First-principles data

Within r2SCAN+rVV10, from the optical spectrum, monoclinic Cu4Na3Se4 (#10) is found to have a ħω_p (Drude) of 2.28 eV.
rhombohedral CdK2Cs2P2 (#166) (element: K) was studied in r2SCAN+rVV10, where its minimum r2SCAN+vdW frequency of the Γ-point optical and cell-doubling zone-boundary phonons equals 13 1/cm.
tetragonal Rh2KSb2 (#139) was studied in r2SCAN+rVV10, where its net magnetization equals 0.00 μ_B/atom.
a tetragonal Zn2Pd5Pr(100) slab (#139) was studied in DFT (PBEsol), where its workfunction equals 4.08 eV.